r²SCAN with HSE06 band edges predicts that S vacancy in Cu2CdGeSe3S (Cm) (in the growth that favours it most) (remark: further charges may be stable) has a formation energy with Fermi level in mid gap of 1.48 eV.

r²SCAN with HSE06 band edges predicts that the oxygen vacancy in trigonal lanthanum oxyselenide (P-3m1, #164) (under the most favorable growth conditions for the defect) (remark: further charges may be stable) has a formation energy with Fermi level in mid gap of -0.58 eV.